Simulation summary

formula; symmetry; functional; computed band gap [eV]
MgPbS2; Pmc2_1; DD-RSH-CAM; 3.09